Simulation summary

cubic Au₃TiTe₄ (P4̄3m, No. 215)
functional: r²SCAN, from the optical spectrum
free-carrier plasma energy: 2.56 eV

trigonal ScAl₂Ge₂ (P3̄m1, No. 164), wavelength: 633, thickness: 10
functional: r²SCAN, from the optical spectrum
free-carrier plasma energy: 4.46 eV

monoclinic Sr₃Ge₂N₂ (P2₁/m, No. 11)
functional: r²SCAN, from the optical spectrum
free-carrier plasma energy: 2.29 eV

orthorhombic HfTiZnN (Cmcm, No. 63)
functional: r²SCAN, from the optical spectrum
free-carrier plasma energy: 3.46 eV

orthorhombic TlSn₂Se₃ (Immm, No. 71)
functional: r²SCAN+rVV10, from the optical spectrum
free-carrier plasma energy: 4.23 eV

Ta5Ge3B (P63/mcm)
functional: r²SCAN, from the optical spectrum
free-carrier plasma energy: 3.72 eV

cubic La₂Bi₂O₇ (Fd3̄m, No. 227)
functional: r²SCAN, from the optical spectrum
free-carrier plasma energy: 1.74 eV

ω-IrCu₂Al₇
functional: r²SCAN, from the optical spectrum
free-carrier plasma energy: 3.34 eV

cubic Li₂MgIn (Fm3̄m, No. 225)
functional: r²SCAN, from the optical spectrum
free-carrier plasma energy: 6.72 eV

Mn5Si3-type Y₅Si₃
functional: r²SCAN, from the optical spectrum
free-carrier plasma energy: 1.74 eV

cubic ZrMo₃N₄ (Pm3̄m, No. 221), wavelength: 633, thickness: 10
functional: PBEsol, from the optical spectrum
free-carrier plasma energy: 7.07 eV

ZrNbN2 (R-3m)
functional: r²SCAN, from the optical spectrum
free-carrier plasma energy: 7.98 eV

orthorhombic Sc₃TiN₄ (Cmmm, No. 65)
functional: r²SCAN, from the optical spectrum
free-carrier plasma energy: 4.69 eV

tetragonal LaTh₄N₅ (I4/m, No. 87)
functional: r²SCAN, from the optical spectrum
free-carrier plasma energy: 5.79 eV

hexagonal Zr₅Sn₄ (P6₃/mcm, No. 193)
functional: r²SCAN+rVV10, from the optical spectrum
free-carrier plasma energy: 2.88 eV

orthorhombic AuGeTe (Pmn2₁, No. 31), wavelength: 633, thickness: 10
functional: r²SCAN, from the optical spectrum
free-carrier plasma energy: 3.85 eV